First-principles data

With r2SCAN, we obtain for Sn2GeSi in P3, No. 143 an E_form of 0.07 eV atom⁻¹.
With r2SCAN+rVV10, we obtain for Ge2Te in R-3m, No. 166 a theoretical density of 5.81 g/cm3, a decomposition energy (negative if stable) of 93 meV atom⁻¹, an E_coh per atom of 3.49 eV atom⁻¹ and an electronic DOS g(EF) of 0.26 per eV per atom.
Calculations on the (20-1) face of Mg2Mn2C3 in C2/m, No. 12 with r2SCAN yield a work function Φ of 3.41 eV.
With r2SCAN+rVV10, we obtain for MgHfO2(OH)2 in P2_1/c, No. 14 a K0 of 151 GPa.
Calculations on Pd7RhSe4S4 in P-4, No. 81 with r2SCAN yield a maximum atomic magnetic moment μ_max of 0.64 μ_B, a magnetisation μ0M of 0.00 T and a lowest energy among non-FM spin configurations, referenced to FM of -14 meV per magnetic atom.
Calculations on CeCoB4 in P4/mmm, No. 123 with r2SCAN yield a maximum atomic magnetic moment μ_max of 0.39 μ_B, a magnetisation μ0M of 0.09 T, an abs(P(EF)) of 10 % and a lowest energy among non-FM spin configurations, referenced to FM of 5 meV per magnetic atom.
Calculations on TaBeB in P-62m, No. 189 with r2SCAN yield an E_form of -0.43 eV atom⁻¹.
Calculations on CuAlTeS in Cc, No. 9 with r2SCAN yield a K0 of 69 GPa.
Calculations on AgMnSbO4F2 in P21/c with r2SCAN+U+rVV10 yield a theoretical density of 6.25 g/cm3 and a decomposition energy (negative if stable) of 10 meV atom⁻¹.
With r2SCAN, we obtain for ScW in P4/mmm, No. 123 a maximum atomic magnetic moment μ_max of 1.34 μ_B, a magnetisation μ0M of 0.00 T, an abs(P(EF)) of 0.00 % and a lowest energy among non-FM spin configurations, referenced to FM of -80 meV per magnetic atom.
Calculations on Zr2N in P-1, No. 2 (no spin) with r2SCAN yield a cell volume per atom of 16.1 Å3/atom.
With r2SCAN, we obtain for LaAgRuO4 in P4/mmm a maximum atomic magnetic moment μ_max of 0.93 μ_B, a magnetisation μ0M of 0.00 T and a lowest energy among non-FM spin configurations, referenced to FM of -87 meV per magnetic atom.
Calculations on TiV2N3 in Immm, No. 71 with r2SCAN yield a G of 184 GPa and an elastic modulus (E) of 449 GPa.
Calculations on ScAs3S6 in P1, No. 1 with r2SCAN+rVV10 yield a magnetization M of 0.00 μB per atom.
With r2SCAN, we obtain for SrAlO2F in C2221 a theoretical density of 3.92 g/cm3 and an E_coh per atom of 5.89 eV atom⁻¹.
With r2SCAN, we obtain for Ag2ZrGa in Cmcm, No. 63 a cell volume per atom of 18.4 Å3/atom.